Calculated properties

(210) surface of centrosymmetric antipolar orthorhombic ZrO2 (Pbca), long axis a, with water at a chemical potential of -1.0 eV from a free molecule's energy at 0 K, lowest termination found; r²SCAN+rVV10 (remark: this method missed its lab check); surface formation energy: 1.01 J m-2
(-111) facet of monoclinic HfO2 hydroxylated to 2.3 terminal and 2.3 bridging OH sites per nm², band of the Ta-Cl stretch of Cl bonded to Hf and Ta (mixed with the Ta-Cl stretch of Cl bonded to Ta; one mode per cell) at the reacting site after the step O-H* + TaCl5 → O-TaCl4* + HCl, 1.3 nm² cell; GGA-PBEsol (remark: not checked against measurements; the product may have lower forms; less sure, as it couples to atoms that were held); surface-normal component of the infrared intensity per cell: 3.8 km/mol
CoCl2* dissociation to CoCl* and Cl* on the Al/Co-terminated CoAl(110) surface with 17.6 preadsorbed Co atoms per nm², 0.91 nm² cell; RPBE//rev-vdW-DF2 (remark: may include the slab's own magnetism; it may split as it lands; the barrier may be too high, as the path starts above the reactants' lowest state); activation barrier relative to the adsorbed reactant: 0.46 eV
diffusion of Mn along the boundary of a Σ7 (321)[-111] symmetric tilt bicrystal of fcc Cu; r2SCAN meta-GGA (remark: this method missed its lab check); E_m(Mn_Cu–V_Cu) along [-111]: 1.14 eV; E_m(Mn_Cu–V_Cu) along [1-45]: 1.14 eV; activation energy for migration of the Mn interstitial or interstitialcy along [-111]: 1.21 eV; activation energy for migration of the Mn interstitial or interstitialcy along [1-45]: 1.21 eV
ZrO2 in the polar orthorhombic (Pca2₁) phase with anion-site C (1.56%) and compensating vacancies on 1.56% of the O sites, stress-free, Zr32CO62 cell; GGA-PBEsol (remark: not checked against measurements); a-axis lattice parameter: 5.234 angstrom; b-axis lattice constant: 5.071 angstrom; c: 5.092 angstrom
Ge [Fd-3m, cubic], undissociated screw dislocation with interstitial Ge at its core,, Burgers vector 1/2⟨110⟩, line along ⟨110⟩, core structure: glide set, reconstructed with a double period, one defect per 16.1 Å of line; HSE06 on r²SCAN geometries (remark: not checked against measurements; an electronic state is unsure); most stable charge state at the dislocation core with the Fermi level 48% of the way up the gap: 0.00 e; stable q (bulk site, E_F 48% of the way from VBM to CBM): 0.00 e; charge transition level ε(+2/0) in the bulk, relative to the VBM: 0.34 eV
gaseous InCl2(OCH2CF3), name: dichloro(2,2,2-trifluoroethoxo)indium; binary-encounter-Bethe (BEB) theory on Hartree-Fock orbitals with an ωB97M-V threshold (remark: not checked against measurements); Maxwellian-averaged ionization rate coefficient at an electron temperature of 2 eV: 1.6e-16 m³/s; Maxwellian-averaged ionization rate coefficient at an electron temperature of 3 eV: 1.8e-15 m³/s; Maxwellian-averaged ionization rate coefficient at an electron temperature of 5 eV: 1.4e-14 m³/s
bare GaAs(110), C atom (in C2H5; bonded to 3 H and C) of reacted GaEt3 (split into C4H10Ga (on As) and C2H5 (on Ga)), coverage 0.74 per nm²; HSE06 ΔSCF on r²SCAN+rVV10 geometries (remark: its lab check passed, but had no case like this; other products may be lower); C 1s core-level binding energy (CLBE, from the surface's pre-adsorption vacuum level, aligned to one measured peak): 289.25 eV
AlN, (Hf_Al–Be_Al) defect complex, charge -1, spin 1/2, about C1 symmetry, nucleus: Al with 4 N at 1.87 to 1.90 Å, 3.35 Å from the atom with the most spin; PBEsol on HSE06 geometries; ²⁷Al nuclear quadrupole coupling constant (NQCC): 2.23 MHz; atomic spin population (Voronoi partitioning): 0.014 electrons
Pd2Si [P-62m, hexagonal], nickel diffusion by exchange with a vacancy, on Pd's site, paired with a vacancy of Pd; PBEsol on r²SCAN geometries (remark: not checked against measurements); solute–vacancy binding energy (positive = attractive): 0.05 eV
bare cubic TaN(100), distorted, Co atom (bonded to 5 C; one of 2 alike) of intact adsorbed dicobalt hexacarbonyl tert-butylacetylene, coverage 0.65 per nm²; RPBE ΔSCF on r²SCAN+rVV10 geometries (remark: its lab check passed, but had no case like this; the thin slab distorts; the surface is metastable, as it has a lower form; a lower magnetic state wasn't used; partly dissociated, with a bond stretched by over 18%; the slab is probably too thin, so it may be 0.4 eV off; its calibration, in a metal, may not carry over; less sure for a transition metal in a compound); Co 2p3/2 BE (vs. E_F, one-point calibration to experiment): 779.93 eV
the reaction HCHO* → HCO* + H* on Ru(0001) precovered with 1.3 dmpd per nm², 1.59 nm² cell, dmpd: 2,4-dimethylpentadienyl; harmonic transition-state theory on rev-vdW-DF2 (remark: this method missed its lab check on clean surfaces' barriers; any barrier to entering the layer is left out); log10 of the probability of reaction per impinging gas molecule at 300 °C, provided the layer does not block it: 0.0
zinc-blende GaP [F-43m], Ir on Ga's site, charge +2, atom: P with 1 Ir at 2.27 Å and 3 Ga at 2.43 Å, 2.3 Å from the defect; PBEsol ΔSCF on r²SCAN geometries (remark: such values missed their lab check, which had only other elements; one k-point can split like atoms by about 0.3 eV; less sure, as charge may have moved towards the hole); P 2p XPS chemical shift relative to the defect-free host: 0.95 eV
one O atom on free-standing graphene with a divacancy whose 4 rim atoms are replaced by O; rev-vdW-DF2 on r²SCAN+rVV10 geometries (remark: r2SCAN+rVV10 missed the one such barrier measured; bonds of the sheet break open; changing places with one of the sheet's atoms may be far easier; changing places with one of the sheet's atoms is probably far easier; partly strain, at r2SCAN+rVV10's lattice constant); ΔE from the free atom to the saddle point for through-sheet diffusion: -2.25 eV; permeation transition-state energy relative to ½ O2: 0.81 eV; transition-state energy for passing through, relative to an adatom on the pristine sheet: -0.07 eV
gallium zinc oxide (amorphous, 1 Ga per 2 Zn), O atom (bonded to 1 Ga and 3 Zn; 3.86 Å from the defect) at an O vacancy (charge +2; the missing O was bonded to 4 Zn; nearest metals Zn at 2.2 Å, Zn at 2.6 Å, Zn at 2.8 Å, Ga at 3.1 Å and Zn at 3.3 Å); r2SCAN meta-GGA (remark: such values missed their lab check; a learned potential made the glass; includes a lasting rearrangement of the glass); ¹⁷O quadrupolar coupling constant C_Q: 2.27 MHz; quadrupolar asymmetry parameter η_Q: 0.47
indium gallium oxide (amorphous, 1 In per 2 Ga), O atom (neighbours Ga at 1.86 Å (which has 4 O), Ga at 1.98 Å (4 O), In at 2.14 Å (6 O); 3.08 Å from the defect) at an O vacancy holding one H (charge 0; as H on metal; the missing O was bonded to 1 In and 2 Ga; nearest metals Ga at 1.7 Å, Ga at 1.9 Å, Ga at 3.0 Å, Ga at 3.2 Å and In at 3.3 Å); HSE06 on r²SCAN geometries (remark: not checked against measurements; a learned potential made the glass; it may ionize in a larger cell; this form is never the stable one in HSE06); ¹⁷O a_iso: -88.0 MHz; principal ¹⁷O hyperfine coupling constant of smallest magnitude: -74.0 MHz; principal ¹⁷O hyperfine coupling constant of intermediate magnitude: -74.0 MHz; principal value of A(¹⁷O) with the largest magnitude: -117 MHz